Calculated properties

[r2SCAN+rVV10//rev-vdW-DF2] reaction Mo((CH3)3CN)2(N(CH3)2)* → Mo((CH3)3CN)2* + N(CH3)2* on Mo(111) (remark: this method puts whole depositions too far uphill): reaction energy (each species adsorbed separately) = -1.09 eV
[r2SCAN+rVV10//rev-vdW-DF2] the reaction CH3* + O* → CH2* + OH* on Ru(10-15) (remark: not checked against measurements): reaction energy (each species adsorbed separately) = 0.24 eV
[ωB97M-V//r2SCAN+rVV10] amorphous SiO2 with 4.1 OH per nm², reaction O-[C3H9Si]* + Ru(EtCp)2 → O-Ru(EtCp)* + [C3H9Si]EtCp (Ru(EtCp)2 = bis(ethylcyclopentadienyl)ruthenium) at a full inhibitor layer of (dimethylamino)trimethylsilane (bound by SiMe3(NMe2) + H* → SiC3H9* + C2H7N; 2.8 per nm²), less one molecule per cell,, 1.45 nm² cell (remark: not checked against measurements; one patch of a glass that a learned potential made; the separated products may be too high; the slab has a lower form): reaction energy (from the separated reactants to the separated products) = 3.79 eV
[r2SCAN+rVV10] clean W(110) surface, reaction Mo(CO)6 → Mo(CO)5* + CO* at a full inhibitor layer of pyrrole (bound by pyrrole → C4H4N* + ½ H2; 4.7 per nm²), less one molecule per cell,, cell footprint 1.48 nm² (remark: not checked against measurements): reaction energy (from the separated reactants to the adsorbed products) = -1.81 eV